With WC, we obtain for Mg1 Se3 Te1 Zn3 [P3m1, trigonal] a hole conductivity effective mass (directional harmonic mean) of 0.259 m_0.